{"formula": "Si(001)-2×1 with H termination", "case": "reaction SiH3CH3(g) + H* → SiH2CH3* + H2(g) (exchange with a surface group; the two bonds swap partners) at a surface Ge atom next to Si, 2.36 nm² supercell", "xc": "r2SCAN+rVV10", "remark": "not checked against measurements", "adsorption energy prior to reaction (negative values indicate binding) [eV]": -0.25, "reaction energy with reactants and products at infinite separation [eV]": -0.34}
{"formula": "α-cristobalite SiO2(101) with 4.9 single silanols per nm²", "case": "etch step (*O)3SiH + H2O(g) → (*O)3Si(OH) + H2(g) (H2O replacing H), 1.63 nm² cell", "xc": "HSE06-D3(BJ)//r2SCAN+rVV10 with a ωB97M-V cluster correction", "remark": "not checked against measurements", "pre-reaction adsorption energy (negative = favorable) [eV]": -0.71, "ΔE_rxn with reactants and products at infinite separation [eV]": -1.09, "reaction energy from separated reactants to adsorbed products [eV]": -1.16, "desorption energy of the gas-phase product [eV]": 0.08}
{"formula": "stepped Si(001)-(2×1) with nonrebonded SB steps, H-terminated except at the reaction site", "case": "reaction Si3H8(g) → Si2H5* + SiH3* (dissociative adsorption) at two neighbouring atoms of a step's edge (bare Si and bare Si), 4.73 nm² surface cell", "xc": "RPBE//r2SCAN+rVV10", "remark": "not checked against measurements", "adsorption energy prior to reaction, negative for binding [eV]": 0.50, "overall reaction energy, from the separated reactants to the product [eV]": -1.34}
{"formula": "Ge(100)-(2×1)-H with singly H-terminated dimer atoms", "case": "reaction Ge-H* + TiCl4 → Ge-TiCl3* + HCl (ligand exchange on a hydrogen-ended surface), 1.28 nm² surface cell", "xc": "r2SCAN+rVV10", "remark": "not checked against measurements", "adsorption energy prior to reaction, negative for binding [eV]": -0.43, "energy of the separated products relative to the separated reactants [eV]": 0.81, "reaction energy from separated reactants to adsorbed products, before desorption [eV]": 0.60, "desorption energy of the gaseous product [eV]": 0.21}